Calculated properties

Br3 Cl2 F1 V2, 2D slab / r²SCAN+rVV10 (remark: doubtful: the cell and its end members may not have kept one structure) / mixing enthalpy ΔH_mix with respect to V₂Cl₃Br₃ and V₂F₃Br₃ in the same 2D structure: -41.71 meV per atom